Computed values

tetragonal silver gallium sulfide, (100) plane strained biaxially by +1.6%
functional: DFT-PBEsol
mean electron effective mass: 0.13 electron masses

krypton (space group Fm-3m)
functional: MS-PBEl
mean electron effective mass: 0.55 electron masses
expt.: Kr (solid, Fm-3m): electron mass 0.5 m_e (from Wannier series of methyl iodide impurity, impurity absorption spectra)

dolomite-type MgCdC₂O₆ (space group R-3), uniaxial ε_[11-20] = -4.5%, ε_⊥ = 0
functional: DFT-HSE06
mean electron effective mass: 0.92 electron masses

RbZn₄P₃ (space group R-3m)
functional: DFT-PBEsol
remark: doubtful: the gap is so narrow that the bands may be inverted
mean electron effective mass: 0.29 electron masses

Al4P3As (space group R3m)
functional: DFT (LDA)
mean electron effective mass: 0.31 electron masses

BaNa₂GeSSe₃ (space group Cm), (001) plane strained biaxially by -1%
functional: DFT-HSE06
mean electron effective mass: 0.46 electron masses

C₆H₁₈Si₂S (space group C2/c)
functional: r2SCAN+D3(BJ)
mean electron effective mass: 0.53 electron masses

Zn₆S₄SeTe (space group P3m1)
functional: DFT-PBEsol
remark: doubtful: the gap is so narrow that the bands may be inverted
mean electron effective mass: 0.13 electron masses

Hf2TeSeH2Br2 (space group Pm)
functional: rev-vdW-DF2
remark: doubtful
mean electron effective mass: 0.54 electron masses

Cu₂InAlO₄ (space group P2/m), (100) plane strained biaxially by -0.5%
functional: DFT-PBEsol
mean electron effective mass: 0.57 electron masses

AsNS₂Cl₆ (space group Immm)
functional: r2SCAN+D3(BJ)
mean electron effective mass: 0.62 electron masses

lanthanum yttrium oxide (space group R-3), (11-20) plane strained biaxially by -1.5%
functional: DFT-r2SCAN
mean electron effective mass: 0.66 electron masses

LiCu₂SbS₄ (space group I-42m)
functional: N12
mean electron effective mass: 0.20 electron masses

PbSnCdSe₃ (space group P2₁/m)
functional: SOGGA
mean electron effective mass: 0.21 electron masses

Sn₂Pt₂S₆TeSe (space group P1)
functional: r2SCAN+D3(BJ)
remark: doubtful
mean electron effective mass: 0.32 electron masses

alpha-germanium monosulfide, under +5.4% shear between [010] and [001]
functional: rev-vdW-DF2
remark: doubtful
mean electron effective mass: 0.26 electron masses

carbon dioxide (space group Pbcn), 2 GPa
functional: HLE17
remark: doubtful
mean electron effective mass: 3.33 electron masses

silica (space group P1)
functional: GLLB-SC
mean electron effective mass: 0.64 electron masses
expt.: SiO2 (amorphous): electron mass 0.5 m_e (film, tunnelling effective mass, thermally grown thin oxide, Fowler-Nordheim tunnelling)

AlBN₂ (space group P-4m2), +3% (110) biaxial strain, out-of-plane dimension fixed
functional: WC
mean electron effective mass: 0.41 electron masses

Cs₂PtAs₂ (space group Cmcm)
functional: DFT-r2SCAN
mean electron effective mass: 0.69 electron masses

AlGaS₂ (space group Cm)
functional: DFT (LDA)
remark: doubtful
mean electron effective mass: 0.49 electron masses

SnPt₂S₃Se₃ (space group P3m1), (0001) plane strained biaxially by -2.4%
functional: DFT (LDA)
mean electron effective mass: 0.47 electron masses

CdI2-type hafnium disulfide, [0001] axis strained uniaxially by -1%
functional: DFT (LDA)
mean electron effective mass: 0.56 electron masses

ZrSnSi₂O₈ (space group I-4)
functional: DFT-r2SCAN
mean electron effective mass: 0.52 electron masses

Pb4SSe2Te (space group C2/m), -0.75% biaxial strain in the (001) plane
functional: rev-vdW-DF2
remark: doubtful: the gap is so narrow that the bands may be inverted
mean electron effective mass: 0.12 electron masses

K₂CdSnI₆ (space group R3)
functional: DFT-HSE06
mean electron effective mass: 0.35 electron masses

TlRbLi2TeSe (space group Pm), +3% biaxial strain in the (001) plane, other dimensions held
functional: DFT-r2SCAN
mean electron effective mass: 0.54 electron masses

AsN₉ (space group R-3), at the lattice parameters of SbN₉
functional: MVS
mean electron effective mass: 3.33 electron masses

CuBi₃O₆ (space group P2/m)
functional: DFT-r2SCAN
remark: doubtful
mean electron effective mass: 3.46 electron masses

Ga₇AlS₈ (space group P3m1), (0001) plane strained biaxially by +1%
functional: rVV10
mean electron effective mass: 0.18 electron masses

C₁₄H₁₂N₂O₄ (space group P-1), (001) plane strained biaxially by +0.8%
functional: HSE06+D3
remark: doubtful: the cell may not be fully relaxed
mean electron effective mass: 2.60 electron masses

RbMgIrCl₆ (space group P312)
functional: LDA+SOC
mean electron effective mass: 3.44 electron masses